- C₂H₄LiN₅O₆ in C2/c, No. 15: r2SCAN+rVV10 volume 9.8 Å³/atom